{"formula": "barium aluminum nitride (Ba3Al3N5)", "sg": "P-1", "xc": "HSE06 hybrid DFT", "computed band gap E_g [eV]": 2.80}
{"formula": "CuIrO4", "sg": "I41md", "xc": "r2SCAN meta-GGA", "computed band gap E_g [eV]": 0.00}
{"formula": "Ba6N3ClF2", "sg": "P-3m1", "xc": "HSE06 hybrid DFT", "computed band gap E_g [eV]": 1.85}
{"formula": "scandium selenide (Sc2Se3)", "sg": "R-3m", "xc": "HSE06 hybrid DFT", "computed band gap E_g [eV]": 2.04, "measured": "Sc2Se3 (Fddd): band gap 2.13 eV"}
{"formula": "Ba3Se2Br2", "sg": "C2/m", "xc": "HSE06 hybrid DFT", "computed band gap E_g [eV]": 3.48}
{"formula": "niobium vanadium sulfide (NbVS4)", "sg": "Pm", "xc": "HSE06 hybrid DFT", "computed band gap E_g [eV]": 1.02}
{"formula": "GaSiTe3", "sg": "C2/m", "xc": "HSE06 hybrid DFT", "computed band gap E_g [eV]": 0.76}
{"formula": "cerium cadmium bromide (CeCdBr6)", "sg": "C2/m", "xc": "HSE06 hybrid DFT", "computed band gap E_g [eV]": 2.30}
{"formula": "K2AtCl", "sg": "R-3m", "xc": "HSE06 hybrid DFT", "computed band gap E_g [eV]": 3.99}
{"formula": "K3NdP2S8", "sg": "P21/c", "xc": "HSE06 hybrid DFT", "remark": "4f levels left out", "computed band gap E_g [eV]": 3.47}
{"formula": "Cu3ZnCr8Se16", "sg": "R3m", "xc": "HSE06 hybrid DFT", "computed band gap E_g [eV]": 0.00}
{"formula": "potassium lead copper chloride (KPbCuCl6)", "sg": "C2", "xc": "HSE06 hybrid DFT", "computed band gap E_g [eV]": 0.87}